Simulation summary

## NbRuP in Pnma, (001) surface, 10.7 Å film
r2SCAN+D3(BJ)-ATM results
work function: 3.95 eV

## Mg4Pt2PdAg (11-20) in R-3m, rhombohedral, 9.0 Å film
DFT (PBEsol) results
work function: 4.12 eV

## Nb2Rh3Zn (110) in P4/mmm, tetragonal, 6.1 Å film
DFT-LDA results
work function: 4.57 eV

## Mg3La4Sc, slab cut parallel to the (110) plane, about 11 Å thick, with Y for the outermost La
DFT (PBEsol) results
work function: 3.31 eV

## Sn3S4Se2, P-on-Se substitution in a sheet, 25% P
DFT (PBEsol) results
remark: doubtful
work function: 6.17 eV

## MgRuGa, (110) film, about 14 Å thick, with In for the outermost Ga
SG4 results
work function: 4.19 eV

## NiCu3, slab cut parallel to the (001) plane, about 13 Å thick ({10-10} on the underlying hexagonal axes), with Ag for the outermost Cu
HSEsol results
work function: 4.48 eV

## CaCu2Al2 in P4/nmm, (100) surface, 6.2 Å film
r2SCAN meta-GGA results
work function: 3.69 eV

## La2IrRhB2N2 in P-4m2, (001) surface, 22.5 Å film
r2SCAN+SOC results
work function: 1.85 eV

## NiTeS in P3m1, sheet, 4 layers
HSE06+D3(BJ) results
remark: doubtful
work function: 4.42 eV

## NbAlC (110) in P4/nmm, tetragonal, 4.4 Å film
r2SCAN+rVV10 results
work function: 3.73 eV

## PdAuIn2 (110) in P4/mmm, tetragonal, 7.0 Å film
DFT-LDA results
work function: 4.70 eV